Computed values

formula	system	functional	remark	result
atomic iodine on the nickel/silicon-terminated NiSi(111) surface precovered with oxygen at 13.0 atoms/nm²	simulation cell of 1.16 nm² in the surface plane	rev-vdW-DF2	this method missed its lab check on clean surfaces; the surface itself rearranges; the layer rearranges into a lower form than its reference; may include a further rebuilding of the surface	adsorbate binding energy (negative = attractive) -1.57 eV; adsorption energy difference from the bare surface (positive if weaker) 1.23 eV
amorphous indium-gallium oxide (2:1 In:Ga)	O atom (bonded to 2 In and 1 Ga; 2.75 Å from the defect) at interstitial H (charge -1; as H on metal; nearest metals Ga at 1.7 Å, In at 1.9 Å, Ga at 3.0 Å, In at 3.2 Å and In at 3.4 Å)	HSE06 on r2SCAN geometries	such values missed their lab check; a learned potential made the glass; the structure isn't a minimum in HSE06; usually not the lowest form at this charge	¹⁷O quadrupolar coupling constant C_Q 5.92 MHz